The (100) surface of ScHfTi2Sb2 (I4mm) (7.9 Å film) was studied in DFT-PBEsol, where its density of states within about 0.2 eV of the Fermi level equals 1.368 states/eV per atom.
Within DFT-r2SCAN, ordered Sc<sub>2</sub>Te<sub>0.25</sub>S<sub>0.75</sub> (I4mm, No. 107) is found to have a density of states within about 0.4 eV of the Fermi level of 0.735 states/eV per atom.
A neutral Ag interstitial in Ag2HgSiSe2Te2 (C2) (32-atom cell, from the pure elements) was studied in DFT-HSE06 (remark: doubtful: it includes the strain energy of another functional's geometry), where its defect formation energy equals 1.19 eV.
Within PET-OMat-S (machine-learned potential), Sb substituting for Se in CdZn7S7Se (P3m1) (1 in 4) is found to have a substitution energy of 2.04 eV.